monoclinic C<sub>10</sub>H<sub>10</sub>O<sub>2</sub>S<sub>2</sub> (C2/c, monoclinic) by HSE06+D3 → conduction-band effective mass 2.59 m0
3R-Lu<sub>2</sub>CCl<sub>2</sub>, pressure: 3 GPa by r2SCAN+D4 → conduction-band effective mass 0.50 m0
SrCaMgPAs (Cmc21), +3.6% biaxial strain in the (100) plane, other dimensions held by mBEEF → conduction-band effective mass 0.43 m0
Cu2HgSiS4 (I-42m), at 4 GPa by PBEsol → conduction-band effective mass 0.15 m0
K2SiAsP (Ima2) by LAK → conduction-band effective mass 0.75 m0
rhombohedral ordered Ba<sub>0.5</sub>SrCa<sub>0.5</sub>SnTiO<sub>6</sub> (R3m, rhombohedral) by r2SCAN+rVV10 → conduction-band effective mass 1.38 m0
monoclinic SnBa<sub>2</sub>Te<sub>3</sub> (C2/c, monoclinic), (001) biaxial strain, ε = +1.5% by AM05 → conduction-band effective mass 0.33 m0
orthorhombic MgGa<sub>2</sub>O<sub>4</sub> (magnesium gallium oxide) (Pnma, orthorhombic) by r2SCAN → conduction-band effective mass 0.28 m0
trigonal Al<sub>2</sub>InP<sub>2</sub>As (P3m1, trigonal) by HSE06 → conduction-band effective mass 0.38 m0
cubic HgCaKSb (P-43m, cubic), same cell size and shape as KBaHgSb by r2SCAN → conduction-band effective mass 0.74 m0
CsICl6 (R-3), -4.5% biaxial strain in the (0001) plane by PBEsol → conduction-band effective mass 1.15 m0
CaMgMo2N6 (P1), +1% biaxial strain in the (010) plane by r2SCAN → conduction-band effective mass 0.83 m0
GeBi2Sb2Se7 (P-3m1) by r2SCAN → conduction-band effective mass 0.17 m0
orthorhombic SnSSe (Ima2, orthorhombic) by rVV10 → conduction-band effective mass 0.55 m0
monoclinic SnH<sub>2</sub>Br<sub>2</sub> (C2/c, monoclinic) by rVV10 → conduction-band effective mass 0.43 m0
LuZnPO (R-3m) by PBEsol → conduction-band effective mass 0.33 m0